{"compound": "amorphous In-Ga-Zn oxide (In:Ga:Zn = 2:3:1)", "system": "O atom (bonded to 2 In and 1 Ga; to 3 In and 1 Ga without the defect; 3.18 Å from the defect) at interstitial H (charge -1; as a hydroxyl; nearest metals In at 2.6 Å, In at 2.7 Å, In at 2.7 Å, In at 2.8 Å and In at 2.9 Å)", "method": "HSE06 on r2SCAN geometries", "remark": "such values missed their lab check; a learned potential made the glass; it may ionize in a larger cell; metals trap two of the electrons, and in HSE06 such forms are almost never as stable as charge +1; includes a lasting rearrangement of the glass; the sign means little, as η is near 1", "¹⁷O quadrupole coupling C_Q (eQV_zz/h) [MHz]": 4.96}
{"compound": "a-In–Ga–Zn–O with cation ratio In:Ga:Zn = 5:1:6", "system": "O atom (bonded to 2 In and 2 Zn; 3.01 Å from the defect) at an O vacancy (charge 0; the missing O was bonded to 4 Zn; nearest metals Zn at 1.6 Å, Zn at 1.6 Å, Zn at 1.7 Å, Zn at 2.1 Å and Ga at 3.5 Å)", "method": "r2SCAN meta-GGA", "remark": "such values missed their lab check; a learned potential made the glass", "¹⁷O quadrupole coupling C_Q (eQV_zz/h) [MHz]": 3.93, "asymmetry parameter of the nuclear quadrupole interaction": 0.87}
{"compound": "amorphous In-Ga-Zn oxide (In:Ga:Zn = 4:1:1)", "system": "O atom (bonded to 4 In; 3.12 Å from the defect) at an O vacancy with one H 3.7 Å away (charge -1; as H on metal; the missing O was bonded to 4 In; the metals nearest to the vacant site are Ga at 1.7 Å, In at 1.7 Å, In at 1.8 Å, In at 3.2 Å and Zn at 3.6 Å)", "method": "r2SCAN meta-GGA", "remark": "such values missed their lab check; a learned potential made the glass; it may ionize in a larger cell; metals trap two of the electrons, and in HSE06 such forms are almost never as stable as charge +1", "¹⁷O quadrupole coupling C_Q (eQV_zz/h) [MHz]": 1.73, "asymmetry parameter of the nuclear quadrupole interaction": 0.20}
{"compound": "a-In–Ga–Zn–O with cation ratio In:Ga:Zn = 5:1:3", "system": "O atom (bonded to 3 In and 1 Ga; 3.45 Å from the defect) at an O vacancy holding one H (charge +1; as H on metal; the missing O was bonded to 2 In and 2 Zn; nearest metals In at 1.9 Å, Zn at 2.0 Å, Zn at 2.4 Å, In at 2.6 Å and Ga at 3.5 Å)", "method": "r2SCAN meta-GGA", "remark": "such values missed their lab check; a learned potential made the glass", "¹⁷O quadrupole coupling C_Q (eQV_zz/h) [MHz]": -3.06, "asymmetry parameter of the nuclear quadrupole interaction": 0.68}
{"compound": "amorphous indium gallium oxide with an atomic In:Ga ratio of 1:2", "system": "O atom (bonded to 1 In and 2 Ga; 3.50 Å from the defect) at interstitial H (charge -1; as a hydroxyl; nearest metals Ga at 2.4 Å, In at 2.7 Å, Ga at 2.8 Å, Ga at 3.1 Å and Ga at 3.2 Å)", "method": "HSE06 on r2SCAN geometries", "remark": "such values missed their lab check; a learned potential made the glass; metals trap two of the electrons, and in HSE06 such forms are almost never as stable as charge +1; includes a lasting rearrangement of the glass", "¹⁷O quadrupole coupling C_Q (eQV_zz/h) [MHz]": -5.58}
{"compound": "amorphous indium gallium oxide with an atomic In:Ga ratio of 2:1", "system": "O atom (bonded to 2 In and 1 Ga; 2.86 Å from the defect) at interstitial H (charge +1; as a hydroxyl; nearest metals Ga at 2.4 Å, In at 2.6 Å, Ga at 2.8 Å, Ga at 2.9 Å and In at 3.0 Å)", "method": "LAK on r2SCAN geometries", "remark": "such values missed their lab check; a learned potential made the glass", "¹⁷O quadrupole coupling C_Q (eQV_zz/h) [MHz]": 4.54}
{"compound": "amorphous gallium zinc oxide with an atomic Ga:Zn ratio of 1:2", "system": "O atom (bonded to 2 Ga and 1 Zn at 1.84 to 2.02 Å), defect-free, quenched sample 6", "method": "HSE06 on r2SCAN geometries", "remark": "such values missed their lab check; a learned potential made the glass", "¹⁷O quadrupole coupling C_Q (eQV_zz/h) [MHz]": 4.51}
{"compound": "amorphous Ga-Zn oxide (Ga:Zn = 2:1)", "system": "O atom (of a hydroxyl; neighbours Ga at 1.92 Å (which has 4 O), Ga at 1.94 Å (5 O); H at 0.990 Å; 0.99 Å from the defect) at interstitial H (charge +1; as a hydroxyl; nearest metals Ga at 2.4 Å, Ga at 2.4 Å, Ga at 2.6 Å, Ga at 2.9 Å and Ga at 2.9 Å)", "method": "HSE06 on r2SCAN geometries", "remark": "such values missed their lab check; a learned potential made the glass; includes a lasting rearrangement of the glass", "¹⁷O quadrupole coupling C_Q (eQV_zz/h) [MHz]": 6.47, "asymmetry parameter of the nuclear quadrupole interaction": 0.49}
{"compound": "a-In–Ga–Zn–O with cation ratio In:Ga:Zn = 1:1:2", "system": "O atom (bonded to 2 In, 1 Ga and 1 Zn; 2.49 Å from the defect) at an O vacancy holding two H (charge 0; as two H on metals; the missing O was bonded to 1 In, 1 Ga and 2 Zn; nearest metals In at 2.1 Å, Zn at 2.1 Å, Zn at 2.1 Å, Ga at 2.5 Å and Zn at 3.4 Å)", "method": "r2SCAN meta-GGA", "remark": "such values missed their lab check; a learned potential made the glass; the sign means little, as η is near 1", "¹⁷O quadrupole coupling C_Q (eQV_zz/h) [MHz]": 2.84, "asymmetry parameter of the nuclear quadrupole interaction": 0.93}
{"compound": "amorphous indium zinc oxide with an atomic In:Zn ratio of 1:2", "system": "O atom (bonded to 2 In and 2 Zn; 3.59 Å from the defect) at interstitial H (charge -1; as H on metal; nearest metals Zn at 1.7 Å, Zn at 1.7 Å, Zn at 2.6 Å, Zn at 2.7 Å and Zn at 2.9 Å)", "method": "r2SCAN meta-GGA", "remark": "such values missed their lab check; a learned potential made the glass; usually not the lowest form at this charge; includes a lasting rearrangement of the glass; the sign means little, as η is near 1", "¹⁷O quadrupole coupling C_Q (eQV_zz/h) [MHz]": 1.83, "asymmetry parameter of the nuclear quadrupole interaction": 0.95}
{"compound": "a-In–Ga–Zn–O with cation ratio In:Ga:Zn = 3:2:1", "system": "O atom (bonded to 2 In and 1 Ga at 1.86 to 2.20 Å), defect-free, quenched sample 7", "method": "HSE06 on r2SCAN geometries", "remark": "such values missed their lab check; a learned potential made the glass", "¹⁷O quadrupole coupling C_Q (eQV_zz/h) [MHz]": -3.57}
{"compound": "a-In–Ga–Zn–O with cation ratio In:Ga:Zn = 1:4:1", "system": "O atom (bonded to 2 In and 1 Ga; 3.85 Å from the defect) at an O vacancy (charge +2; the missing O was bonded to 2 Ga and 1 Zn; nearest metals Zn at 2.0 Å, Ga at 2.4 Å, Ga at 3.0 Å, Zn at 3.5 Å and In at 3.6 Å)", "method": "r2SCAN meta-GGA", "remark": "such values missed their lab check; a learned potential made the glass", "¹⁷O quadrupole coupling C_Q (eQV_zz/h) [MHz]": 5.62, "asymmetry parameter of the nuclear quadrupole interaction": 0.64}
{"compound": "amorphous InGaZnO₄ quenched at 3 K/ps", "system": "O atom (bonded to 1 Ga and 3 Zn; 4.00 Å from the defect) at an O vacancy (charge 0; the missing O was bonded to 2 In and 2 Zn; nearest metals In at 1.9 Å, In at 1.9 Å, Zn at 2.2 Å, Zn at 2.3 Å and Ga at 3.4 Å)", "method": "LAK on r2SCAN geometries", "remark": "such values missed their lab check; a learned potential made the glass", "¹⁷O quadrupole coupling C_Q (eQV_zz/h) [MHz]": 2.92}
{"compound": "amorphous gallium zinc oxide with an atomic Ga:Zn ratio of 1:1", "system": "O atom (bonded to 1 Ga and 3 Zn; 3.50 Å from the defect) at an O vacancy (charge +2; the missing O was bonded to 2 Ga and 1 Zn; nearest metals Ga at 2.0 Å, Ga at 2.1 Å, Zn at 2.5 Å, Ga at 3.3 Å and Ga at 3.4 Å)", "method": "r2SCAN meta-GGA", "remark": "such values missed their lab check; a learned potential made the glass", "¹⁷O quadrupole coupling C_Q (eQV_zz/h) [MHz]": 1.35, "asymmetry parameter of the nuclear quadrupole interaction": 0.74}
{"compound": "amorphous gallium zinc oxide with an atomic Ga:Zn ratio of 5:1", "system": "O atom (bonded to 2 Ga and 1 Zn; 3.62 Å from the defect) at interstitial H (charge -1; as a hydroxyl; nearest metals Ga at 2.3 Å, Ga at 2.4 Å, Ga at 2.6 Å, Ga at 2.7 Å and Zn at 3.1 Å)", "method": "r2SCAN meta-GGA", "remark": "such values missed their lab check; a learned potential made the glass; metals trap two of the electrons", "¹⁷O quadrupole coupling C_Q (eQV_zz/h) [MHz]": 5.25, "asymmetry parameter of the nuclear quadrupole interaction": 0.59}
{"compound": "amorphous indium zinc oxide with an atomic In:Zn ratio of 5:1", "system": "O atom (bonded to 4 In at 2.11 to 2.44 Å), defect-free, quenched sample 4", "method": "HSE06 on r2SCAN geometries", "remark": "such values missed their lab check; a learned potential made the glass", "¹⁷O quadrupole coupling C_Q (eQV_zz/h) [MHz]": 2.24}
{"compound": "a-In–Ga–Zn–O with cation ratio In:Ga:Zn = 2:1:3", "system": "O atom (bonded to 2 In and 2 Zn; to 3 In and 1 Zn without the defect; 3.87 Å from the defect) at an O vacancy (charge +2; the missing O was bonded to 1 In and 3 Zn; nearest metals Zn at 1.9 Å, Zn at 2.1 Å, In at 2.5 Å, Zn at 2.6 Å and Zn at 3.1 Å)", "method": "HSE06 on r2SCAN geometries", "remark": "such values missed their lab check; a learned potential made the glass", "¹⁷O quadrupole coupling C_Q (eQV_zz/h) [MHz]": 3.07}
{"compound": "Ga₂O₃ with an amorphous structure", "system": "O atom (bonded to 3 Ga; 2.84 Å from the defect) at an O vacancy with one H 2.4 Å away (charge -1; as H on metal; the missing O was bonded to 4 Ga; the metals nearest to the vacant site are Ga at 1.2 Å, Ga at 1.5 Å, Ga at 3.2 Å, Ga at 3.4 Å and Ga at 3.4 Å)", "method": "LAK on r2SCAN geometries", "remark": "such values missed their lab check; a learned potential made the glass; metals trap two of the electrons", "¹⁷O quadrupole coupling C_Q (eQV_zz/h) [MHz]": 5.42}
{"compound": "a-In–Ga–Zn–O with cation ratio In:Ga:Zn = 2:1:2", "system": "O atom (neighbours Ga at 1.83 Å (which has 4 O), Zn at 1.93 Å (5 O), In at 2.27 Å (6 O); H at 2.24 Å; 2.24 Å from the defect) at an O vacancy with one H 2.9 Å away (charge -1; as H on metal; the missing O was bonded to 2 Ga and 1 Zn; the metals nearest to the vacant site are In at 2.1 Å, In at 2.1 Å, Zn at 2.2 Å, Zn at 3.3 Å and Ga at 3.4 Å)", "method": "r2SCAN meta-GGA", "remark": "such values missed their lab check; a learned potential made the glass; it may ionize in a larger cell; metals trap two of the electrons, and in HSE06 such forms are almost never as stable as charge +1; includes a lasting rearrangement of the glass", "¹⁷O quadrupole coupling C_Q (eQV_zz/h) [MHz]": 5.00, "asymmetry parameter of the nuclear quadrupole interaction": 0.14}
{"compound": "amorphous indium zinc oxide with an atomic In:Zn ratio of 1:1", "system": "O atom (bonded to 3 In and 1 Zn; 3.73 Å from the defect) at interstitial H (charge -1; as a hydroxyl; nearest metals In at 2.5 Å, In at 2.7 Å, In at 2.8 Å, In at 2.8 Å and In at 3.1 Å)", "method": "LAK on r2SCAN geometries", "remark": "such values missed their lab check; a learned potential made the glass; it may ionize in a larger cell; metals trap two of the electrons, and in HSE06 such forms are almost never as stable as charge +1", "¹⁷O quadrupole coupling C_Q (eQV_zz/h) [MHz]": 2.37}
{"compound": "amorphous gallium zinc oxide with an atomic Ga:Zn ratio of 1:5", "system": "O atom (bonded to 1 Ga and 3 Zn; 3.49 Å from the defect) at interstitial H (charge -1; as a hydroxyl; nearest metals Zn at 2.5 Å, Zn at 2.5 Å, Zn at 2.8 Å, Zn at 2.9 Å and Ga at 3.0 Å)", "method": "HSE06 on r2SCAN geometries", "remark": "such values missed their lab check; a learned potential made the glass; metals trap two of the electrons, and in HSE06 such forms are almost never as stable as charge +1; includes a lasting rearrangement of the glass; the sign means little, as η is near 1", "¹⁷O quadrupole coupling C_Q (eQV_zz/h) [MHz]": -1.74}
{"compound": "In₂O₃ with an amorphous structure", "system": "O atom (bonded to 4 In at 2.20 to 2.25 Å), defect-free, quenched sample 7", "method": "r2SCAN meta-GGA", "remark": "such values missed their lab check; a learned potential made the glass; the sign means little, as η is near 1", "¹⁷O quadrupole coupling C_Q (eQV_zz/h) [MHz]": -1.46, "asymmetry parameter of the nuclear quadrupole interaction": 0.99}
{"compound": "amorphous indium gallium oxide with an atomic In:Ga ratio of 1:1", "system": "O atom (bonded to 2 In and 1 Ga; 3.40 Å from the defect) at interstitial H (charge -1; as H on metal; nearest metals Ga at 1.5 Å, In at 2.3 Å, Ga at 3.2 Å, In at 3.3 Å and Ga at 3.3 Å)", "method": "LAK on r2SCAN geometries", "remark": "such values missed their lab check; a learned potential made the glass; usually not the lowest form at this charge", "¹⁷O quadrupole coupling C_Q (eQV_zz/h) [MHz]": 4.41}
{"compound": "amorphous In-Zn oxide (In:Zn = 1:3)", "system": "O atom (bonded to 1 In and 3 Zn; 3.17 Å from the defect) at an O vacancy with one H 2.4 Å away (charge -1; as H on metal; the missing O was bonded to 1 In and 3 Zn; the metals nearest to the vacant site are In at 1.7 Å, Zn at 1.8 Å, Zn at 2.0 Å, Zn at 2.3 Å and In at 3.3 Å)", "method": "r2SCAN meta-GGA", "remark": "such values missed their lab check; a learned potential made the glass; it may ionize in a larger cell; metals trap two of the electrons, and in HSE06 such forms are almost never as stable as charge +1", "¹⁷O quadrupole coupling C_Q (eQV_zz/h) [MHz]": -2.53, "asymmetry parameter of the nuclear quadrupole interaction": 0.74}
{"compound": "amorphous indium gallium oxide with an atomic In:Ga ratio of 3:1", "system": "O atom (neighbours In at 2.07 Å (which has 6 O), In at 2.10 Å (4 O), In at 2.11 Å (5 O); 2.62 Å from the defect) at an O vacancy holding one H (charge -1; as H on metal; the missing O was bonded to 4 In; nearest metals In at 1.7 Å, In at 2.3 Å, In at 2.4 Å, In at 2.7 Å and In at 3.2 Å)", "method": "LAK on r2SCAN geometries", "remark": "such values missed their lab check; a learned potential made the glass; it may ionize in a larger cell; metals trap two of the electrons, and in HSE06 such forms are almost never as stable as charge +1", "¹⁷O quadrupole coupling C_Q (eQV_zz/h) [MHz]": 3.82, "asymmetry parameter of the nuclear quadrupole interaction": 0.71}
{"compound": "amorphous In-Ga-Zn oxide (In:Ga:Zn = 10:1:1)", "system": "O atom (bonded to 4 In; 3.76 Å from the defect) at an O vacancy (charge +2; the missing O was bonded to 2 In and 1 Zn; nearest metals Zn at 2.2 Å, In at 2.3 Å, In at 2.9 Å, Ga at 3.0 Å and In at 3.6 Å)", "method": "LAK on r2SCAN geometries", "remark": "such values missed their lab check; a learned potential made the glass", "¹⁷O quadrupole coupling C_Q (eQV_zz/h) [MHz]": 1.97}
{"compound": "amorphous indium zinc oxide with an atomic In:Zn ratio of 2:1", "system": "O atom (bonded to 2 In and 2 Zn at 2.01 to 2.25 Å), defect-free, quenched sample 5", "method": "r2SCAN meta-GGA", "remark": "such values missed their lab check; a learned potential made the glass", "¹⁷O quadrupole coupling C_Q (eQV_zz/h) [MHz]": 1.31, "asymmetry parameter of the nuclear quadrupole interaction": 0.42}
{"compound": "a-In–Ga–Zn–O with cation ratio In:Ga:Zn = 1:2:1", "system": "O atom (bonded to 1 In and 2 Ga at 1.85 to 2.23 Å), defect-free, quenched sample 6", "method": "r2SCAN meta-GGA", "remark": "such values missed their lab check; a learned potential made the glass", "¹⁷O quadrupole coupling C_Q (eQV_zz/h) [MHz]": -3.80, "asymmetry parameter of the nuclear quadrupole interaction": 0.77}
{"compound": "amorphous In-Ga oxide (In:Ga = 1:5)", "system": "O atom (bonded to 1 In and 2 Ga; 3.40 Å from the defect) at an O vacancy holding two H (charge +2; as one H on metal and a hydroxyl; the missing O was bonded to 1 In and 2 Ga; nearest metals Ga at 1.8 Å, Ga at 1.9 Å, In at 2.3 Å, Ga at 3.1 Å and Ga at 3.3 Å)", "method": "HSE06 on r2SCAN geometries", "remark": "such values missed their lab check; a learned potential made the glass", "¹⁷O quadrupole coupling C_Q (eQV_zz/h) [MHz]": 3.57}